Fe2TiSi (space group Fm-3m), (311) surface, no spin; r²SCAN+rVV10; surface energy 4.01 J/m²
LiNi3O4 (space group C2/m); HSE06; calculated least direct gap 2.39 eV; density 5.85 g/cm³; energy above competing phases 5 meV/atom
(2-1-12) YAl3Cl12 surface (space group P3112); r²SCAN+rVV10 (remark: perhaps lowered by a distortion); surface energy 0.17 J/m²
perovskite dysprosium orthogallate; r2SCAN; density 8.51 g/cm³; energy above competing phases 25 meV/atom